At the r2SCAN+rVV10 level, a Zn(0001) coating on TaN-terminated ε-Fe2N-structured Ta2N(11−21) shows a reversible work per unit area to separate the interface into two free surfaces of 2.58 J m⁻², an equilibrium contact angle of 0 degrees and a film–substrate separation of 2.18 Å.
At the r2SCAN+rVV10 level, Pm-3m YMg(110) on P6/mmm YCu5(10-10) shows a work per unit area to separate the interface into two free surfaces of 2.91 J m⁻², a minimum atom–atom distance between film and substrate of 2.61 Å and a Φ(film) − Φ(substrate) of -0.63 eV.
At the r2SCAN+rVV10 level, Sm(0001)/TaC(100) shows a work per unit area to separate the interface into two free surfaces of 2.85 J m⁻², a minimum atom–atom distance between film and substrate of 2.51 Å and a Φ(film) − Φ(substrate) of -0.25 eV.
According to r2SCAN+rVV10, TiW(110) [bcc (110)]/CdZnTe2(100) [zincblende (110)] (remark: this method failed a lab check: work of separation) has a work per unit area to separate the interface into two free surfaces of 2.18 J m⁻².